DFT results

interstitial O at the coherent interface of C54 TiSi2(001) with O-terminated α-quartz SiO2(0001), most stable interstitial site, one solute atom per 0.59 nm², matched at 1:1 surface cells, rotated by 0.1°, SiO2 strained by -2.9% and -3.4%, with a the shortest axis and c the longest / r2SCAN (remark: not checked against measurements; an idealized interface, with no sites tried inside the SiO2) / energy of the segregated solute minus that of the solute at an interstitial site in bulk TiSi2: -2.89 eV
interstitial H at the metastable form of the coincidence interface of C54 TiSi2(001) with N-terminated TiN(111), one solute per 1.38 nm² of interface, 7:19 surface-cell match, rotation angle 4.2°, TiN under -3.1% and -3.6% in-plane strain, a shortest, c longest / PBEsol (remark: not checked against measurements; an idealized interface, with no sites tried inside the TiN; the clean interface may be only metastable) / E_seg at the most stable site, relative to a bulk TiSi2 interstitial site (negative = bound): -0.65 eV
interstitial N at the (113) twin boundary in C54 TiSi2, one solute atom per 0.72 nm², with a the shortest axis and c the longest / PBEsol (remark: not checked against measurements) / E_seg at the most stable site, relative to a bulk TiSi2 interstitial site (negative = bound): -1.97 eV
interstitial C at the coincidence interface of C54 TiSi2(001) with two sheets of graphene, one solute atom per 0.59 nm², matched at 1:4 surface cells, rotated by 0.1°, graphene strained by -2.8% and -3.4%, with a the shortest axis and c the longest / r²SCAN+rVV10 (remark: not checked against measurements; an idealized interface, with no sites tried inside the graphene) / E_seg at the most stable site, relative to a bulk TiSi2 interstitial site (negative = bound): -1.57 eV